We ran rev-vdW-DF2 on SiH2F(ads) → SiH2(ads) + F(ads) on CoSi2(110) with mixed Co/Si termination and found that its breaking F-Si bond distance at the TS is 2.15 Å, its transition-state imaginary-mode wavenumber with immobile slab atoms, sign dropped is 180 cm-1, its net charge on the adsorbate at the saddle point (Bader partitioning) is -0.43 e and its E_ZPE(TS) − E_ZPE(IS) is -0.03 eV.